Computed values

Pt3Si (10-1) [C2/m]/La2Hf2O7 (110) [Fd-3m] interface by r2SCAN+rVV10 (remark: this method failed a lab check: work of separation) -> work of separation 1.38 J/m2
F-43m AlSb(110) on Pca21 HfO2(110) by r2SCAN+rVV10 -> work of separation 1.15 J/m2, minimum distance across the interface d_min 1.79 Å, dipole-induced potential shift at the interface 2.29 eV
BaNb7O9 (001) [P4/mmm]/FePd (001) [P4/mmm] interface by r2SCAN+rVV10 -> work of separation 2.18 J/m2, minimum distance across the interface d_min 1.98 Å, work function of BaNb7O9 minus that of FePd -1.25 eV
VFeSb (110) [F-43m]/CuInS2 (110) [I-42d] interface by r2SCAN+rVV10 -> work of separation 2.08 J/m2, minimum distance across the interface d_min 2.20 Å, dipole-induced potential shift at the interface -0.0525 eV
ZrS3 (001) [P21/m]/Mg2Ge (110) [Fm-3m] interface by r2SCAN+rVV10 -> work of separation 0.815 J/m2, minimum distance across the interface d_min 2.47 Å, dipole-induced potential shift at the interface 1.28 eV
ThSe (100) [Fm-3m]/CdSe (10-10) [P63mc] interface by r2SCAN+rVV10 (remark: this method failed a lab check: work of separation) -> work of separation 0.901 J/m2
Pnma LaRhO3(100) on Fm-3m Xe(110) by r2SCAN+rVV10 -> work of separation 0.194 J/m2, minimum distance across the interface d_min 3.39 Å, dipole-induced potential shift at the interface 0.309 eV
Pnma PtSi(100) on Pm-3m YZn(100) by r2SCAN+rVV10 -> work of separation 3.61 J/m2, minimum distance across the interface d_min 2.74 Å, work function of PtSi minus that of YZn 1.97 eV
PtCoO2 (01-12) [R-3m]/Ti2C (110) [Fd-3m] interface by r2SCAN+rVV10 -> work of separation 3.67 J/m2, minimum distance across the interface d_min 1.88 Å, work function of PtCoO2 minus that of Ti2C 1.46 eV
CaTe (100) [Fm-3m]/CeO2 (111) [Fm-3m] interface by r2SCAN+rVV10 -> work of separation 0.652 J/m2, minimum distance across the interface d_min 2.31 Å, dipole-induced potential shift at the interface 0.262 eV
Pm-3m LaCd(100) on Fm-3m Cu(100) by r2SCAN+rVV10 -> work of separation 2.40 J/m2, minimum distance across the interface d_min 2.78 Å, work function of LaCd minus that of Cu -1.83 eV
ZrSi2 (010) [Cmcm]/CaGe2O5 (10-1) [P-1] interface, lattice match 3 by r2SCAN+rVV10 (remark: this method failed a lab check: work of separation) -> work of separation 2.78 J/m2